Computed values

the study of a defect (r2SCAN, against HSE06's band edges) predicts that a vanadium atom occupying a Sn lattice site in orthorhombic N₂SnZn in #33 has a defect's formation energy in mid-gap, under the growth that favours it of -0.13 eV and a defect's formation energy in mid-gap on its cheapest site, under the growth that favours it of -0.13 eV.

the study of a defect (r2SCAN+rVV10, against HSE06's band edges) gives N in an interstitial position in As₂Ge₂Se₅ in #164 a defect's formation energy in mid-gap, under the growth that favours it of 1.64 eV and an interstitial's formation energy in mid-gap, from its element of 0.61 eV.